Computed values

cubic BN, C substitutional on N next to a B vacancy (C(N)–V(B)), charge -1, spin 1/2, about Cs symmetry, nucleus: N with 4 B at 1.56 to 1.59 Å, 2.48 Å from the atom with the most spin, mean of 2 alike | r2SCAN on HSE06 geometries | ¹⁴N NQCC 0.06 MHz | net unpaired spin inside the atomic Voronoi polyhedron 0.033 electrons
AlN, Ga substitutional on Al next to an Al vacancy (Ga(Al)–V(Al)), charge -2, spin 1/2, about Cs symmetry, nucleus: N with 3 Al at 1.79 to 1.80 Å, 3.49 Å from the atom with the most spin | PBEsol on HSE06 geometries | ¹⁴N NQCC -0.29 MHz | net unpaired spin inside the atomic Voronoi polyhedron 0.040 electrons
beta-Si3N4, Pd substitutional on Si (Pd(Si)), charge -3, spin 1/2, about C1 symmetry, nucleus: N with 3 Si at 1.72 to 1.77 Å, 4.73 Å from the atom with the most spin | r2SCAN on HSE06 geometries | ¹⁴N NQCC -2.27 MHz | net unpaired spin inside the atomic Voronoi polyhedron 0.013 electrons
GaN, Fe substitutional on Ga next to a Li substitutional on Ga (Fe(Ga)–Li(Ga)), charge -1, spin 3, about Cs symmetry, nucleus: N with 3 Ga at 1.94 to 1.95 Å, 3.31 Å from the atom with the most spin | r2SCAN on HSE06 geometries (remark: a state with opposed spins is lower; not HSE06's ground state) | ¹⁴N NQCC 3.65 MHz | net unpaired spin inside the atomic Voronoi polyhedron 0.716 electrons
sinoite (Si2N2O), Co substitutional on Si (Co(Si)), charge -1, spin 2, about C1 symmetry, nucleus: N with 2 Si at 1.68 Å and 1 Co at 1.88 Å, 1.88 Å from the atom with the most spin, mean of 2 alike | r2SCAN on HSE06 geometries | ¹⁴N NQCC -1.15 MHz | net unpaired spin inside the atomic Voronoi polyhedron 0.206 electrons